Simulation summary

Q: What does GGA-PBEsol give for scandium monocarbide (ScC) (C2/c, #15)?
A: The V/N is 12 Å3/atom.

Q: What does optB86b-vdW give for BiLaTe$_{3}$ (R3m, #160)?
A: The V/N is 36 Å3/atom.

Q: What does r²SCAN give for radium oxide (RaO) (P6$_{3}$/mmc, #194) (temperature: 300)?
A: The maximum directional lattice thermal conductivity at 300 K from the Boltzmann transport equation with r2SCAN is 4.03 W/m·K, the isotope-pure κ$_{ph}$ at T = 300 K, averaged over directions (BTE, r2SCAN) is 3.61 W/m·K, the r2SCAN four-phonon scattering fraction for heat-carrying modes at 300 K is 12 %, the κ-weighted median phonon MFP (r2SCAN, BTE, 300 K) is 8.8 nm, the lattice contribution to the thermal conductivity along a at 300 K (Boltzmann transport, r2SCAN functional) is 3.39 W/m·K and the BTE-calculated b-direction phonon thermal conductivity κ$_{ph}$ at 300 K in r2SCAN is 3.39 W/m·K.

Q: What does r2SCAN+rVV10 give for Al$_{10}$As$_{4}$S$_{9}$ (P6$_{3}$, #173)?
A: The formation energy is -1.0 eV/atom.

Task: estimate the r²SCAN result for the (01-12) surface of Ti2WRe5 (R-3m).
Answer: work function φ 3.8 eV

Q: What does r2SCAN+rVV10 give for Sn2TeSe (P21)?
A: The formation energy is -0.4 eV/atom.

Q: What does r²SCAN give for Ti$_{2}$SeS (P$\bar{6}$m2, #187)?
A: The net magnetic moment μ is 0.0 μB/atom.

Q: What does r²SCAN give for the (10$\bar{2}$) facet of Al$_{3}$SiP$_{2}$ON$_{7}$ (Pm, #6) (remark: may be polar)?
A: The γ$_{surf}$ is 2.2 J/m2.

Q: What does r²SCAN give for Pt4CuInBi3 (P-6m2)?
A: The bulk modulus B$_{0}$ is 126 GPa.

Q: What does G0W0 with spin-orbit coupling give for Ga$_{2}$CaTe$_{2}$S$_{2}$ (R$\bar{3}$m, #166)?
A: The theoretical band gap is 2.4 eV.

Task: estimate the r²SCAN result for NbTi$_{4}$C$_{3}$N$_{2}$ (I4/mmm, #139).
Answer: superconducting gap variation across the Fermi surface (r2SCAN, SOC-corrected where applicable) 68 %, r2SCAN London penetration depth λ$_{L}$ in the clean limit, including any SOC correction 41 nm, clean-limit coherence length (r2SCAN, with any SOC correction) 67 nm, electron–phonon coupling constant times mean square phonon energy (r2SCAN, including any spin–orbit correction) 1335 meV² and Allen–Dynes logarithmic average frequency 34.8 meV

Q: What does r2SCAN with the gap of HSE06, with independent particles give for Al$_{2}$HgS$_{4}$ (Fd$\bar{3}$m, #227)?
A: The k$_{film}$(532 nm) is 0.00 and the film refractive index at 532 nm is 2.79.

Task: estimate the LDA result for Zr4N3Cl2 (P-3m1).
Answer: D$_{calc}$ 6.12 g/cm³, energy above the convex hull of competing phases 16 meV/atom and density of states at the Fermi level 0.36 per eV per atom

Task: estimate the r2SCAN+U result for MnCoTl$_{2}$O$_{6}$ (R3, #146).
Answer: formation energy -1.2 eV/atom

Q: What does r²SCAN give for Hg3CrO6 (P3121)?
A: The theoretical band gap is 1.3 eV.

Task: estimate the r²SCAN result for Sn$_{4}$Tl$_{3}$CsS$_{6}$ (P2$_{1}$, #4).
Answer: bulk modulus B$_{0}$ 15 GPa